[transition-state theory on r2SCAN+rVV10] vitreous MgSiO3, reaction Si-O + NH3 → Si-NH2 + H-O of one molecule with one Si-O bond, at one 1.65 Å bond chosen for a low-energy saddle point, where the Si under attack has 4 O neighbours and the leaving O has 1 Si and 2 Mg, its other bonds lying at 93° and 113° to this one (remark: not checked against measurements; a learned potential made the glass; other bonds change too; the search is unsure in glasses with a metal; the highest of 2 saddles; rough, as the saddle's unstable mode wasn't resolved; no tunnelling or back reaction): base-10 logarithm of the per-bond reaction rate in s⁻¹ under equilibrium with the gas phase (p = 1 bar, T = 400 °C) = -3.4, base-10 logarithm of the per-bond reaction rate in s⁻¹ under equilibrium with the gas phase (p = 1 bar, T = 900 °C) = 0.1
[hybrid DFT (HSE06)] quartz (silica) (space group P3221, No. 154), interstitial Au (Au_i) diffusion, path: the lowest for long-range travel along one line, charge +1 (remark: not checked against measurements): barrier height for migration = 0.14 eV
[ωB97X-D3(BJ)] gaseous CHCl⁻, doublet, anion of: chloromethylene: distance between the carbon and hydrogen atoms = 1.119 Å, distance between the carbon and chlorine atoms = 1.891 Å, angle subtended at C by Cl and H = 97 deg
[scalar-relativistic CCSD(T)] Cr + Ge system (two neutral atoms in free space), b = 0 trajectory on the lowest electronic state found, as a function of relative translational energy (remark: not checked against measurements): r_min at 1000 eV = 0.535 Å, r_min at 3000 eV = 0.3779 Å
[r2SCAN ΔSCF on r2SCAN+rVV10 geometries] amorphous Al2O3 with 7.2 F per nm², surface Al atom (bonded to 2 F and 2 O, and to Cl of the adsorbate; 0.1 Å below the adsorbate-free surface's top heavy atom) beside intact adsorbed BCl3, coverage 0.90 per nm² (remark: its lab check passed, but had no case like this; one small patch, and a learned potential made the glass; the surface is metastable, as it has a lower form; partly dissociated, with a bond stretched by over 18%; its calibration, in a metal, may not carry over; at best metastable, as a reacted form is lower; a bond of the surface opens): Al 2p3/2 BE (vs. E_vac of the adsorbate-free surface, one-point calibration to experiment) = 81.32 eV
[DFT (r2SCAN)] (O2)_i in a-GaZnO (Ga:Zn = 1:2), void-adjacent site where it sits as triplet O2 in charge state 0, neither O bonded to a metal, E_F at the CBM, relative to O2 gas (remark: a learned potential made the glass; not checked against measurements, and a related check on crystals missed; without dispersion; one site in one model): defect formation energy, q = 0 = 0.00 eV, defect formation energy, q = -1 = -0.46 eV, defect formation energy, q = -2 = -1.04 eV
[scalar-relativistic Hartree-Fock] Li + Mo system (two neutral atoms in free space), lowest state found, E(AB) − E(A) − E(B) (remark: not checked against measurements): interatomic potential energy U(r) at r = 0.35 Å = 796.4 eV, interatomic potential energy U(r) at r = 0.4 Å = 568.4 eV, interatomic potential energy U(r) at r = 0.45 Å = 412.6 eV, interatomic potential energy U(r) at r = 0.5 Å = 305.3 eV, interatomic potential energy U(r) at r = 0.6 Å = 177.0 eV, interatomic potential energy U(r) at r = 0.7 Å = 109.5 eV
[HSE06 on r2SCAN geometries] a-InGaZnO4 (cooling rate 3 K/ps), O atom (bonded to 1 In, 1 Ga and 2 Zn; 3.79 Å from the defect) at an O vacancy (charge +2; the missing O was bonded to 1 In, 1 Ga and 2 Zn; nearest metals Zn at 2.1 Å, Zn at 2.3 Å, In at 2.5 Å, Zn at 3.0 Å and Ga at 3.1 Å) (remark: such values missed their lab check; a learned potential made the glass; includes a lasting rearrangement of the glass): oxygen-17 quadrupolar coupling C_Q = 3.49 MHz
[DFT (r2SCAN)] Ag (silver), Ir on a lattice site (remark: the same calculation in PBEsol missed its lab check): V_rel = -4.7 Å3, formation energy sensitivity to equibiaxial tensile strain in the (111) plane, ∂E_form/∂ε = 33 meV/%, strain derivative of the defect formation energy under uniaxial tension along [100] = 4 meV/%
[rev-vdW-DF2 on r2SCAN+rVV10 geometries] single Pd atom on suspended single-layer 1H-WSe2 with one V_Se in the top face (remark: not checked against measurements): through-layer migration barrier for an atom landing on the upper face, relative to its landing site = 5.10 eV, crossing barrier from the lower face to the upper face, with the landed adatom as initial state = 2.73 eV
[r2SCAN+rVV10] H-covered 4H-SiC(0001) with bilayer steps, apart from the reacting sites, reaction SiH2(g) → SiH2* (addition to dangling bonds; the Si atom bridges the two sites) at an atom of a step's edge and the lower terrace's nearest (bare C and bare Si), A = 2.62 nm² per surface cell (remark: not checked against measurements; a structure isn't fully relaxed): reaction energy from separated reactants to product = -5.32 eV
[LAK on r2SCAN geometries] amorphous In-Ga oxide (In:Ga = 1:1), O atom (bonded to 2 In and 1 Ga; 2.71 Å from the defect) at an O vacancy holding one H (charge +1; as H on metal; the missing O was bonded to 1 In and 2 Ga; nearest metals Ga at 1.8 Å, Ga at 2.2 Å, In at 2.5 Å, Ga at 2.8 Å and In at 3.6 Å) (remark: such values missed their lab check; a learned potential made the glass): oxygen-17 quadrupolar coupling C_Q = 4.93 MHz